Cs₃IrH₆ (110) (Fm-3m, No. 225), 12.7 Å film | HISS+SOC | calculated E_gap: 2.64 eV
BaPdCuGa₂ (P4/nmm, No. 129) | hybrid DFT (HSE06) | calculated E_gap: 0.00 eV